With GGA-PBEsol, we obtain for Mg in fcc Al (at the Σ3 (112)[1-10] STGB) (areal solute density 1.28 atoms/nm²) (remark: the same calculation in r2SCAN missed its lab check) a segregation energy from its most stable site in bulk Al (negative if bound) (most stable site) of -0.21 eV.